Simulation summary

Na2Ag2PuTe4 (C2/m) / r2SCAN+rVV10 / theoretical VBM–CBM gap 0.00 eV
Pt3Si (Pnma) / r2SCAN / theoretical VBM–CBM gap 0.00 eV
FeP3O11 (C2/c) / HSE06 / theoretical VBM–CBM gap 4.04 eV
Y3CoSn (P21/m) / r2SCAN / theoretical VBM–CBM gap 0.00 eV
LiEu2RuO6 (P21/c) / HSE06 / theoretical VBM–CBM gap 2.52 eV
Sc4CO3 (Pm-3m) / HSE06 / theoretical VBM–CBM gap 0.00 eV
Na4Ru(NO2)6·H2O (C2/c) / HSE06 / theoretical VBM–CBM gap 3.92 eV
MgPt3In2 (P2/m) / r2SCAN / theoretical VBM–CBM gap 0.00 eV